RbAuS (space group Cmcm); r²SCAN+rVV10; mean Bader effective charge QB of Rb 0.82 e; mean Bader effective charge QB of Au -0.06 e; mean Bader effective charge QB of S -0.76 e
Ca2Ag3TaO6 (space group C2/m); r²SCAN; mean Bader effective charge QB of Ag 0.52 e; mean Bader effective charge QB of Ca 1.58 e; mean Bader effective charge QB of Ta 3.01 e; mean Bader effective charge QB of O -1.29 e
Y4IrInGe4 (space group C2/m); r²SCAN; mean Bader effective charge QB of Y 1.60 e; mean Bader effective charge QB of Ir -1.38 e; mean Bader effective charge QB of In -0.45 e; mean Bader effective charge QB of Ge -1.14 e
Mg8Ga3Sn3 (space group P-1); r²SCAN; mean Bader effective charge QB of Mg 1.36 e; mean Bader effective charge QB of Ga -1.28 e; mean Bader effective charge QB of Sn -2.34 e
NiMnO2(OH) (space group Cmc2_1); r²SCAN+U; mean Bader effective charge QB of Ni 1.33 e; mean Bader effective charge QB of Mn 1.79 e; mean Bader effective charge QB of O -1.25 e; mean Bader effective charge QB of H 0.63 e
La2FeGa6 (space group Fm-3m); r²SCAN; mean Bader effective charge QB of La 1.36 e; mean Bader effective charge QB of Fe 0.08 e; mean Bader effective charge QB of Ga -0.47 e
Ti3ZnC (space group Pm-3m); r²SCAN; mean Bader effective charge QB of Ti 1.32 e; mean Bader effective charge QB of Zn -1.56 e; mean Bader effective charge QB of C -2.40 e
Cu3AsSe4 (space group Pmn21); r²SCAN; mean Bader effective charge QB of Cu 0.44 e; mean Bader effective charge QB of As 0.56 e; mean Bader effective charge QB of Se -0.47 e
C15H15F3N4O2 (space group P-1); r²SCAN+rVV10; mean Bader effective charge QB of C 0.42 e; mean Bader effective charge QB of H 0.18 e; mean Bader effective charge QB of O -1.27 e; mean Bader effective charge QB of N -1.10 e; mean Bader effective charge QB of F -0.68 e
Cu2AgZn2 (space group C2/m); r²SCAN; mean Bader effective charge QB of Cu -0.07 e; mean Bader effective charge QB of Ag -0.31 e; mean Bader effective charge QB of Zn 0.23 e
PaSe2BrCl (space group P-1); r²SCAN+rVV10; mean Bader effective charge QB of Pa 2.18 e; mean Bader effective charge QB of Se -0.45 e; mean Bader effective charge QB of Br -0.61 e; mean Bader effective charge QB of Cl -0.67 e
Fr2LiNbS4 (space group P-1); r²SCAN+rVV10; mean Bader effective charge QB of Fr 0.83 e; mean Bader effective charge QB of Li 0.89 e; mean Bader effective charge QB of Nb 1.93 e; mean Bader effective charge QB of S -1.12 e